Calculated properties

crystal; symmetry; case; method; remark; result
TiFe3Tl2; P4/mmm; -; PET-OMat-S (machine-learned potential); -; formation enthalpy 0.32 eV/atom
YIn₂BiTe₄; P2/m; -; PET-OMat-S (machine-learned potential); -; formation enthalpy -0.62 eV/atom
YBiC₃N₆; Cm; -; DD-PBE0; -; median of the optical transition energies 6.779 eV
Zr₂MnCu; Immm; -; MACE-MPA-0 (machine-learned potential); -; volume 17.0 Å³ per atom
C₄H₆N₂S₂Sn; Pmmn; -; rVV10; doubtful; directionally averaged hole effective mass (harmonic mean) 1.538 m0
MoAl4; I4/m; -; DFT (r2SCAN); -; volume 15.1 Å³ per atom
SbGa5N5As; P3m1; -; hybrid DFT (HSE06); -; average DOS within approximately ±0.4 eV of the Fermi level 0.062 states/eV per atom
SrLi₂InGe; I4mm; -; DFT (r2SCAN); -; formation enthalpy -0.43 eV/atom
Y6IrTeSe; P-62c; -; DFT (PBEsol); -; volume 24.8 Å³ per atom
IrPtCu₂Al₂; Fmm2; -; HSEsol+SOC; -; calculated bandgap energy 0.00 eV
BaSrCdLaTe₄; P2/m; -; HISS; -; volume 35.9 Å³ per atom
BaCaCdSb₂; Cmc2₁; [100] axis strained uniaxially by +2%; DFT (r2SCAN); -; "strain energy Es 2.657 meV per atom; σ_uniaxial (tensile > 0) 1.288 GPa"
Ta₃Au₃Zn₃Al₂Ga; P1̄; -; hybrid DFT (HSE06); -; formation enthalpy -0.20 eV/atom
CsLiTlBi; R3m; -; MS2; -; electron band mass 0.26 m0
OsTlBr₆; R3̄m; -; DFT (PBEsol); -; "ρ_calc 6.101 g/cm³; nearest-neighbor distance averaged over all atoms 2.568 angstrom; cell parameter a 9.924 angstrom; unit-cell edge length c 8.368 angstrom; mean radius of the first coordination shell around the bromine site 2.449 angstrom"
La₄AgS₇; C2/m; +2.4% (010) biaxial strain; hybrid DFT (HSE06); doubtful: a missing or small moment may come from starting with too little spin, or none; average DOS within approximately ±0.4 eV of the Fermi level 0.037 states/eV per atom
ordered In₀.₆₂₅Ga₀.₃₇₅Te₀.₅Se₀.₅; P3m1; -1% (0001) biaxial strain; HSE06+D3; -; lattice strain perpendicular to the (0001) planes 1.509 %
GeC₂N₄; Pn3̄m; using the SiC₂N₄ cell parameters; hybrid DFT (HSE06); -; "nearest-neighbor distance averaged over all atoms 1.250 angstrom; avg. NN distance at the Ge site (4 neighbors) 1.698 angstrom"
Fe₅GaAl₂; I4/mmm; -; DFT (PBEsol); -; net spin moment 0.57 Bohr magnetons per atom
ordered Ba₀.₅Ca₀.₅TiO₃; Pmm2; +2.4% (100) biaxial strain; hybrid DFT (HSE06); -; volume 12.6 Å³ per atom
PbCd2SnTe4; Pmmm; -; DFT (r2SCAN); -; "cell parameter a 4.428 angstrom; cell parameter along the b axis 6.261 angstrom; unit-cell edge length c 8.871 angstrom; ρ_calc 7.164 g/cm³; nearest-neighbor distance averaged over all atoms 3.116 angstrom"
InYS₂; Cmme; -; PET-MAD-S 1.6 (machine-learned potential); without LO-TO splitting; top zone-centre optical mode 293 cm-1
Lu₂Cu₂SrPbS₆; Amm2; [100] axis strained uniaxially by -1.5%; MACE-MPA-0 (machine-learned potential); -; "strain energy Es 1.416 meV per atom; σ_uniaxial (tensile > 0) -1.453 GPa"
MnCN2; P63/mmc; -; PET-OMat-S (machine-learned potential); not the ground state; lowest Γ-point phonon frequency excluding acoustic modes (imaginary reported as negative) 74.22 cm-1